Simulation summary

crystal & case & functional & remark & initial-state Zn 1s binding-energy shift (relative to its element's mean in the defect-free film) [eV] & initial-state Zn 1s binding-energy shift (relative to the same atom without the defect) [eV] \\
\hline
underdense amorphous InGaZnO$_4$ of density 5.53 g/cm³ & Zn atom (bonded to 4 O; 2.59 Å from the defect) at interstitial H (charge +1; as a hydroxyl; nearest metals In at 2.5 Å, Zn at 2.6 Å, Zn at 2.8 Å, Ga at 2.9 Å and Zn at 3.2 Å) & r2SCAN meta-GGA & not checked against measurements; a learned potential made the glass; without the cell's charged background, about 0.2 eV higher per unit of positive charge; with the core hole its sign may differ & -0.06 & 0.18 \\